Computed values

Q: What does r2SCAN+rVV10 give for the band of the Si-H stretch of SiH bonded to three Si (one mode per cell) at the reacting site after the step SiH3CH3(g) → SiH2CH3* + H* (at neighbouring atoms of two dimers in one row (bare Si and bare Ge)) on silicon (001) (clean, 2x1 reconstruction) (slab model with a cell area of 2.4 nm²) (remark: not checked against measurements; the product may have lower forms)?
A: The infrared intensity (per cell, field normal to the surface) is 11 km/mol.

Task: estimate the r2SCAN+rVV10 result for the band of the Si-O stretch of OH bonded to Si (mixed with the motion of the slab's own bonds; the higher in wavenumber of 2 such; one mode per cell) at the reacting site after the step O-H* + SiH3(NiPr2) → O-SiH3* + HNiPr2 on α-cristobalite SiO2(101) with 4.9 single silanols per nm² (1.6 nm² cell) (remark: not checked against measurements; the product may have lower forms).
Answer: infrared intensity (per cell, field normal to the surface) 9.4 km/mol

Q: What does r2SCAN+rVV10 give for the band of the antisymmetric N-C stretch of CH3 bonded to N (one mode per cell) at the reacting site after the step N-H* + SiMe2(NMe2)2 → N-SiMe2(NMe2)* + HNMe2 on β-Si3N4(0001) functionalized with NH2 at 6.0/nm² and NH at 6.0/nm² (slab model with a cell area of 1.5 nm²) (remark: not checked against measurements; the product may have lower forms)?
A: The infrared intensity (per cell, field normal to the surface) is 3.9 km/mol.